CaO(100) (Fm-3m) on top of TiO2(112) (I41/amd) / r²SCAN+rVV10 / interface separation energy: 0.387 J m⁻² / minimum distance across the interface d_min: 2.54 angstrom / interface dipole potential step ΔV: -0.891 eV
ZrN(100) (Fm-3m) on top of HfC(100) (Fm-3m) / r²SCAN+rVV10 / interface separation energy: 4.28 J m⁻² / minimum distance across the interface d_min: 2.25 angstrom / contact potential difference Φ(ZrN) − Φ(HfC): -1.95 eV
K2SiF6(111) (Fm-3m) on top of CaPtF6(11-20) (R-3), coincidence cell 2 / r²SCAN+rVV10 / interface separation energy: 0.359 J m⁻² / minimum distance across the interface d_min: 2.29 angstrom / interface dipole potential step ΔV: -1.22 eV
CdF2(110) (Fm-3m) on top of AlP(110) (F-43m) / r²SCAN+rVV10 / interface separation energy: 2.07 J m⁻² / minimum distance across the interface d_min: 1.75 angstrom / interface dipole potential step ΔV: -0.922 eV
Fm-3m Al(100) on Pm-3m YZn(100) / r²SCAN+rVV10 / interface separation energy: 2.38 J m⁻² / minimum distance across the interface d_min: 2.87 angstrom / contact potential difference Φ(Al) − Φ(YZn): 1.10 eV
LiF(100) (Fm-3m) on top of Sr2NBr(0001) (R-3m) / r²SCAN+rVV10 / interface separation energy: 0.131 J m⁻² / minimum distance across the interface d_min: 2.93 angstrom / interface dipole potential step ΔV: 0.209 eV
MoS2(0001) (P63/mmc) on top of InF3(01-12) (R-3c) / r²SCAN+rVV10 / interface separation energy: 0.301 J m⁻² / minimum distance across the interface d_min: 2.89 angstrom / interface dipole potential step ΔV: -0.263 eV
ZrO2(100) (P42/nmc) on top of SnSe(100) (Pnma) / r²SCAN+rVV10 / interface separation energy: 0.697 J m⁻² / minimum distance across the interface d_min: 2.17 angstrom / interface dipole potential step ΔV: -0.532 eV
Fm-3m SrF2(110) on I41/amd Mg2NF(001), fit 3 / r²SCAN+rVV10 / interface separation energy: 0.744 J m⁻² / minimum distance across the interface d_min: 2.01 angstrom / interface dipole potential step ΔV: -1.06 eV
NiSb2(010) (Pnnm) on top of B(01-12) (R-3m) / r²SCAN+rVV10 (remark: this method failed a lab check: work of separation) / interface separation energy: 2.48 J m⁻²
Fm-3m NaF(100) on F-43m GaN(110), fit 2 / r²SCAN+rVV10 / interface separation energy: 0.484 J m⁻² / minimum distance across the interface d_min: 1.97 angstrom / interface dipole potential step ΔV: -1.64 eV
NaBr(110) (Fm-3m) on top of Ca2SnO4(010) (Pbam), coincidence cell 2 / r²SCAN+rVV10 / interface separation energy: 1.09 J m⁻² / minimum distance across the interface d_min: 2.22 angstrom / interface dipole potential step ΔV: 0.697 eV
Mg2SiO4(101) (Pnma) on top of Ge(100) (Fd-3m) / r²SCAN+rVV10 / interface separation energy: 1.17 J m⁻² / minimum distance across the interface d_min: 1.86 angstrom / interface dipole potential step ΔV: -1.48 eV
AlP(110) (F-43m) on top of BeS(110) (F-43m) / r²SCAN+rVV10 / interface separation energy: 0.335 J m⁻² / minimum distance across the interface d_min: 2.18 angstrom / interface dipole potential step ΔV: 0.355 eV
Pd5B2(201) (C2/c) on top of ZnSnO3(11-20) (R3c) / r²SCAN+rVV10 (remark: this method failed a lab check: work of separation) / interface separation energy: 2.25 J m⁻²
FePd(100) (P4/mmm) on top of LaAlO3(10-14) (R-3c) / r²SCAN+rVV10 (remark: this method failed a lab check: work of separation) / interface separation energy: 1.65 J m⁻²
CdF2(111) (Fm-3m) on top of LiF(100) (Fm-3m) / r²SCAN+rVV10 / interface separation energy: 0.430 J m⁻² / minimum distance across the interface d_min: 1.93 angstrom / interface dipole potential step ΔV: 0.388 eV
AlN(11-20) (P63mc) on top of InGaN2(010) (Pmc21) [wurtzite (10-10)] / r²SCAN+rVV10 / interface separation energy: 2.01 J m⁻² / minimum distance across the interface d_min: 1.57 angstrom / interface dipole potential step ΔV: -0.413 eV
SnO2(100) (P42/mnm) on top of ZnSe(110) (F-43m) / r²SCAN+rVV10 / interface separation energy: 0.555 J m⁻² / minimum distance across the interface d_min: 1.99 angstrom / interface dipole potential step ΔV: 0.671 eV
P63mc GaN(10-10) on P42/nmc HfO2(101), fit 2 / r²SCAN+rVV10 / interface separation energy: 1.62 J m⁻² / minimum distance across the interface d_min: 1.92 angstrom / interface dipole potential step ΔV: 0.190 eV
Fm-3m Au(111) on R3m GeTe(11-20) / r²SCAN+rVV10 (remark: this method failed a lab check: work of separation) / interface separation energy: 1.10 J m⁻²
TiB2(10-12) (P6/mmm) on top of InGaSb2(112) (P-4m2) [zincblende (110)] / r²SCAN+rVV10 (remark: this method failed a lab check: work of separation) / interface separation energy: 2.31 J m⁻²
Ga(111) (Cmce) on top of GeTe(11-20) (R3m) / r²SCAN+rVV10 (remark: this method failed a lab check: work of separation) / interface separation energy: 0.944 J m⁻²
Cu(110) (Fm-3m) on top of B6O(01-12) (R-3m) / r²SCAN+rVV10 (remark: this method failed a lab check: work of separation) / interface separation energy: 2.72 J m⁻²